{"formula": "gaseous VCp2", "case": "name: bis(cyclopentadienyl)vanadium", "xc": "ωB97X-D3(BJ)", "centre-to-ligand V–C distance [angstrom]": 2.270, "θ(Cp-V-Cp) [°]": 180}